DFT results

In6NP4As [R3], +2% biaxial (0001) strain at constant perpendicular cell length
functional: GFN1-xTB (tight binding)
ΔE vs. the undeformed cell: 8.467 meV per atom
average in-plane stress (σxx + σyy)/2 (tensile > 0): 2.614 GPa

ordered In0.8Al0.2P0.8Sb0.2 [Imm2], [010] axis strained by +1.5%, remaining dimensions unchanged
functional: GFN1-xTB (tight binding)
ΔE vs. the undeformed cell: 1.763 meV per atom
uniaxial normal stress (compression negative): 1.433 GPa

ordered GaTe0.25Se0.25S0.5 [Cm], +2% biaxial (100) strain at constant perpendicular cell length
functional: LDA
ΔE vs. the undeformed cell: 6.605 meV per atom
average in-plane stress (σxx + σyy)/2 (tensile > 0): 2.225 GPa

MgBaS2O8 [R-3], +1.2% (10-10) biaxial strain
functional: PBEsol
ΔE vs. the undeformed cell: 1.148 meV per atom
average in-plane stress (σxx + σyy)/2 (tensile > 0): 1.194 GPa

stannite SnMnCu2S4 [I-42m], +1.5% (110) biaxial strain
functional: PET-OMat-S (machine-learned potential)
ΔE vs. the undeformed cell: 3.276 meV per atom
average in-plane stress (σxx + σyy)/2 (tensile > 0): 1.691 GPa

tetragonal PtS, -4.5% (100) biaxial strain
functional: PBEsol
ΔE vs. the undeformed cell: 80.82 meV per atom
average in-plane stress (σxx + σyy)/2 (tensile > 0): -16.34 GPa

ordered Sc0.25In0.25Al0.5N [R-3m], -3.6% biaxial (0001) strain at constant perpendicular cell length
functional: PET-OMAD-S (machine-learned potential)
ΔE vs. the undeformed cell: 50.52 meV per atom
average in-plane stress (σxx + σyy)/2 (tensile > 0): -24.62 GPa

Na2RbH3 [Immm], uniaxial [001] strain of -0.75%
functional: r²SCAN
ΔE vs. the undeformed cell: 0.102 meV per atom
uniaxial normal stress (compression negative): -0.241 GPa